When Al on Si's site next to P on Si's site in ZrSiO4 [I41/amd] (in its lowest form at each charge) is calculated with DD-r2SCAN (remark: not checked against measurements), the minimum principal component of the elastic dipole tensor for q = 0 (positive = expansive) is 3.5 eV, the intermediate principal elastic dipole component, charge 0 (sign convention: positive = expansive) is 3.5 eV and the highest principal component of the elastic dipole tensor, P_max (charge state 0, positive for expansion of the host) is 6.3 eV.
We ran HSE06-D3(BJ)//r2SCAN+rVV10 on the reaction Zn-O-H* + ZnEt2 → Zn-O-ZnEt* + C2H6 (next cycle's ligand exchange; following O-H* + ZnMe2 → O-ZnMe* + CH4 and then O-ZnMe* + H2O → O-Zn(OH)* + CH4; the grafted Zn is bonded to one O and one OH of the surface) on (101) surface of α-cristobalite SiO2 with 4.9 Q³ silanols per nm² (lateral cell size 1.63 nm²) (remark: the reference surface relaxed to a lower form) and found that its computed energy gap of the unreacted thin slab including surface states is 6.88 eV, its highest occupied level of the slab relative to the vacuum level before the reaction is -8.47 eV, its slab LUMO energy relative to vacuum before the reaction step is -1.59 eV, its computed E_gap (thin slab, incl. surface states, TS) is 4.86 eV, its computed HOMO–LUMO gap of the thin slab after reaction (including surface states, any gaseous by-product removed) is 5.68 eV and its highest occupied level of the slab relative to the vacuum level after the reaction and removal of any gaseous product is -7.21 eV.
We ran LAK on r2SCAN geometries on a Ga atom (bonded to 4 O; 3.26 Å from the defect) at an O vacancy with two H 2.1 and 4.1 Å away (charge +2; as one H on metal and a hydroxyl; the missing O was bonded to 1 In and 2 Ga; the metals nearest to the vacant site are Ga at 2.4 Å, In at 2.5 Å, Ga at 2.6 Å, In at 3.2 Å and In at 3.3 Å) in amorphous multicomponent oxide with In, Ga and Zn cations in a mole ratio of 3:2:1 (remark: such values missed their lab check; a learned potential made the glass) and found that its C_Q (e²qQ/h) of ⁷¹Ga is -16.0 MHz.
We ran r2SCAN+rVV10 on the band of the C-C stretch of CH bonded to two C and Ru (mixed with the bend of CH bonded to two C and Ru; C-C stretch of CH2 bonded to two C; the higher in wavenumber of 2 such; one mode per cell) at the reacting site after the step O-H* + Ru(EtCp)2 → O-Ru(EtCp)* + EtCpH on α-Al2O3(0001) (hydroxylated, bridging OH: 15.3 nm⁻²) (A_cell = 1.4 nm²) (remark: not checked against measurements; the product may have lower forms) and found that its out-of-plane IR intensity per cell is 0.0 km/mol.